{"formula": "wurtzite GaN with Ca on 16.7% of the cation sites and Hf on 16.7% of the cation sites", "case": "(0001) film at +2% biaxial strain, one quasi-random Ga32Ca8Hf8N48 cell, single domain", "xc": "DFT-r2SCAN", "remark": "not checked against measurements", "elastic constant C11 [GPa]": 227, "elastic constant C12 [GPa]": 106, "elastic constant C13 [GPa]": 99, "elastic constant C33 [GPa]": 190, "elastic constant C44 [GPa]": 75}
{"formula": "wurtzite GaN alloyed with Be and Sn at 4.17% and 4.17% of the cation sites, respectively", "case": "0 GPa, Ga44Be2Sn2N48 quasirandom supercell, single configuration, one polar domain", "xc": "DFT-PBEsol", "remark": "not checked against measurements", "elastic constant C11 [GPa]": 338, "elastic constant C12 [GPa]": 125, "elastic constant C13 [GPa]": 92, "elastic constant C33 [GPa]": 374, "elastic constant C44 [GPa]": 90}
{"formula": "polar orthorhombic (Pca21) Hf0.5Zr0.5O2 with In on 6.25% of the cation sites and Ta on 6.25% of the cation sites", "case": "stress-free, one Hf14Zr14In2Ta2O64 SQS, monodomain, 1 = long axis, 3 = polarization direction with fluorite as the nonpolar reference", "xc": "DFT (LDA)", "remark": "not checked against measurements", "elastic constant C11 [GPa]": 398, "elastic constant C22 [GPa]": 399, "elastic constant C33 [GPa]": 381, "elastic constant C23 [GPa]": 137, "elastic constant C13 [GPa]": 126, "elastic constant C12 [GPa]": 164}
{"formula": "In-doped wurtzite AlN (16.7% of cations replaced), dopants in full columns along [0001]", "case": "no external stress, supercell composition Al40In8N48, one polar domain", "xc": "DFT-r2SCAN", "remark": "not checked against measurements", "elastic constant C11 [GPa]": 365, "elastic constant C12 [GPa]": 134, "elastic constant C13 [GPa]": 103, "elastic constant C33 [GPa]": 359, "elastic constant C44 [GPa]": 106}
{"formula": "polar orthorhombic (Pca21) ZrO2 with N on 3.12% of the anion sites and H on 3.12% of the anion sites", "case": "unstressed Zr32O60N2H2 supercell, single-domain, long axis labelled 1, positive 3 along the polarization relative to the fluorite parent phase", "xc": "DFT-PBEsol", "remark": "not checked against measurements", "elastic constant C11 [GPa]": 367, "elastic constant C22 [GPa]": 371, "elastic constant C33 [GPa]": 373, "elastic constant C23 [GPa]": 130, "elastic constant C13 [GPa]": 115, "elastic constant C12 [GPa]": 145}
{"formula": "wurtzite AlN with B on 8.33% of the cation sites, with the dopants filling whole columns along c", "case": "stress-free, Al44B4N48 cell, single domain", "xc": "r2SCAN+rVV10", "remark": "not checked against measurements", "elastic constant C11 [GPa]": 425, "elastic constant C12 [GPa]": 145, "elastic constant C13 [GPa]": 113, "elastic constant C33 [GPa]": 393, "elastic constant C44 [GPa]": 130}
{"formula": "Pca2₁ Hf0.5Zr0.5O2 with 6.25% Gd on cation sites, compensated by vacancies on 1.56% of O sites", "case": "single-domain (111) epitaxial film at +1% in-plane biaxial strain, single Hf15Zr15Gd2O63 SQS, 1 ∥ long axis, 3 ∥ polarization defined relative to the fluorite phase", "xc": "DFT-PBEsol", "remark": "not checked against measurements", "elastic constant C11 [GPa]": 330, "elastic constant C22 [GPa]": 360, "elastic constant C33 [GPa]": 357, "elastic constant C23 [GPa]": 118, "elastic constant C13 [GPa]": 101, "elastic constant C12 [GPa]": 128}
{"formula": "polar orthorhombic HfO2 whose cation sites are 12.5% La and 6.25% Ce, with 3.12% of the O sites vacant to compensate", "case": "stress-free, one Hf26La4Ce2O62 SQS, monodomain, 1 = long axis, 3 = polarization direction with fluorite as the nonpolar reference", "xc": "DFT-PBEsol", "remark": "not checked against measurements; the polar phase is strongly distorted", "elastic constant C11 [GPa]": 326, "elastic constant C22 [GPa]": 365, "elastic constant C33 [GPa]": 361, "elastic constant C23 [GPa]": 135, "elastic constant C13 [GPa]": 114, "elastic constant C12 [GPa]": 130}
{"formula": "wurtzite-type AlN containing O at 6.25% of anion sites and charge-balancing cation vacancies at 2.08% of cation sites", "case": "(0001) film at -3% biaxial strain, Al47N45O3 cell, single domain", "xc": "DFT-r2SCAN", "remark": "not checked against measurements", "elastic constant C11 [GPa]": 445, "elastic constant C12 [GPa]": 178, "elastic constant C13 [GPa]": 107, "elastic constant C33 [GPa]": 450, "elastic constant C44 [GPa]": 105}
{"formula": "Pca2₁ Hf0.5Zr0.5O2 with 3.12% Be on cation sites, compensated by vacancies on 1.56% of O sites", "case": "single-domain (001) epitaxial film at 0% in-plane biaxial strain, single Zr16Hf15BeO63 SQS, 1 ∥ long axis, 3 ∥ polarization defined relative to the fluorite phase", "xc": "DFT-PBEsol", "remark": "not checked against measurements", "elastic constant C11 [GPa]": 352, "elastic constant C22 [GPa]": 369, "elastic constant C33 [GPa]": 359, "elastic constant C23 [GPa]": 121, "elastic constant C13 [GPa]": 107, "elastic constant C12 [GPa]": 138}
{"formula": "Pca2₁ Hf0.5Zr0.5O2 with 18.8% Gd on cation sites, compensated by vacancies on 4.69% of O sites", "case": "stress-free, one Hf13Zr13Gd6O61 SQS, monodomain, 1 = long axis, 3 = polarization direction with fluorite as the nonpolar reference", "xc": "DFT-r2SCAN", "remark": "not checked against measurements; the polar phase is strongly distorted; a more distorted form of the stress-free polar phase is lower", "elastic constant C11 [GPa]": 314, "elastic constant C22 [GPa]": 366, "elastic constant C33 [GPa]": 360, "elastic constant C23 [GPa]": 130, "elastic constant C13 [GPa]": 105, "elastic constant C12 [GPa]": 130}
{"formula": "Pca2₁ ZrO2 with 6.25% Ga on cation sites, compensated by vacancies on 1.56% of O sites", "case": "single-domain (111) epitaxial film at 0% in-plane biaxial strain, single Zr30Ga2O63 SQS, 1 ∥ long axis, 3 ∥ polarization defined relative to the fluorite phase", "xc": "DFT-r2SCAN", "remark": "not checked against measurements", "elastic constant C11 [GPa]": 301, "elastic constant C22 [GPa]": 375, "elastic constant C33 [GPa]": 386, "elastic constant C23 [GPa]": 129, "elastic constant C13 [GPa]": 94, "elastic constant C12 [GPa]": 117}